DFT results

- polar orthorhombic Hf0.5Zr0.5O2 (space group 29) with cation-site Mg at 3.12% and compensating O vacancies on 1.56% of the O sublattice, uniform cation-plane-crossing switching path through Pbcm (oxygen crosses), (001) film, ε_biax = 0%, one quasirandom Zr16Hf15MgO63 cell: HSE06 on r2SCAN+rVV10 geometries (remark: not checked against measurements) ferroelectric switching barrier 173.3 meV per formula unit
- wurtzite Al0.67Sc0.33N alloyed with Y at 12.5% of the cation sites, zero stress, single Al26Sc16Y6N48 SQS, homogeneous polarization switching via the nonpolar h-BN-like phase: DFT (LDA) (remark: not checked against measurements) ferroelectric switching barrier 54.9 meV per formula unit, end-point energy difference of the switching path (final minus initial) at fixed dopant arrangement 8.0 meV per formula unit
- Ga-substituted wurtzite Zn0.67Mg0.33O (cation-site fraction 12.5%) with compensating cation vacancies (cation-site fraction 6.25%), stress-free, one Zn23Mg16Ga6O48 SQS, most favourable unconstrained ferroelectric reversal path identified in a cell of 48 f.u.: HSE06 on r2SCAN+rVV10 geometries (remark: not checked against measurements) ferroelectric switching barrier 17.8 meV per formula unit
- polar orthorhombic (Pca21) Hf0.5Zr0.5O2 with Al on 6.25% of the cation sites and compensating vacancies on 1.56% of the O sites, (111) film at 0% biaxial strain, one quasi-random Hf15Zr15Al2O63 cell, uniform polarization reversal with oxygen crossing the cation planes, through Pbcm: HSE06 on r2SCAN+rVV10 geometries (remark: not checked against measurements) ferroelectric switching barrier 172.4 meV per formula unit
- polar Pca2₁ phase of ZrO2 with 12.5 cat.% La and 12.5 cat.% Ta, fully relaxed, one Zr24La4Ta4O64 SQS, uniform switching through the tetragonal P4_2/nmc structure: DFT (LDA) (remark: not checked against measurements; the polar phase is strongly distorted) ferroelectric switching barrier 13.2 meV per formula unit, end-point energy difference of the switching path (final minus initial) at fixed dopant arrangement -4.7 meV per formula unit, P_s along c (ΔP/2) 45.6 μC/cm²
- Pca2₁ Hf0.5Zr0.5O2:N (3.12% anion-site substitution, 1.56% of O sites vacant for charge compensation), fully relaxed at zero stress, one Hf16Zr16O61N2 special quasirandom structure, uniform switching path that exchanges the polar and spacer layers: DFT-PBEsol (remark: not checked against measurements) ferroelectric switching barrier 63.5 meV per formula unit, end-point energy difference of the switching path (final minus initial) at fixed dopant arrangement 35.3 meV per formula unit, P_s along c (ΔP/2) 52.1 μC/cm²
- polar orthorhombic (Pca21) HfO2 with Sr on 3.12% of the cation sites and compensating vacancies on 1.56% of the O sites, (001) film at +1% biaxial strain, one quasi-random Hf31SrO63 cell, lowest unconstrained path found for polarization reversal in 32 formula units: DFT-PBEsol (remark: not checked against measurements) ferroelectric switching barrier 22.6 meV per formula unit
- polar orthorhombic Hf0.5Zr0.5O2 (space group 29) with cation-site Ca at 3.12% and compensating O vacancies on 1.56% of the O sublattice, (001) layer, 0% biaxial strain, one quasi-random Zr16Hf15CaO63 structure, lowest polarization-inversion path found with no constraint on the path, 32 formula units: r2SCAN+rVV10 (remark: not checked against measurements) ferroelectric switching barrier 37.3 meV per formula unit
- wurtzite Al0.75Sc0.25N alloyed with Ga at 8.33% of the cation sites, (0001) layer, 0% biaxial strain, one quasi-random Al32Sc12Ga4N48 structure, lowest polarization-inversion path found with no constraint on the path, 48 formula units: DFT (LDA) (remark: not checked against measurements) ferroelectric switching barrier 76.1 meV per formula unit
- wurtzite AlN with Zn on 16.7% of the cation sites and V on 8.33% of the cation sites, stress-free, one quasi-random Al36Zn8V4N48 cell, lowest unconstrained path found for polarization reversal in 48 formula units: r2SCAN+rVV10 (remark: not checked against measurements) ferroelectric switching barrier 89.0 meV per formula unit
- polar orthorhombic HfO2 (space group 29) with cation-site Al at 6.25% and compensating O vacancies on 1.56% of the O sublattice, stress-free, one Hf30Al2O63 SQS, most favourable unconstrained ferroelectric reversal path identified in a cell of 32 f.u.: DFT (LDA) (remark: not checked against measurements; may be too low; the saddle is unconfirmed) ferroelectric switching barrier 38.8 meV per formula unit
- wurtzite AlN alloyed with Gd at 8.33% of the cation sites, biaxially strained (0%) (0001) film, single Al44Gd4N48 SQS, coherent polarization reversal through the layered hexagonal phase: DFT-PBEsol (remark: not checked against measurements) ferroelectric switching barrier 383.6 meV per formula unit, end-point energy difference of the switching path (final minus initial) at fixed dopant arrangement 0.6 meV per formula unit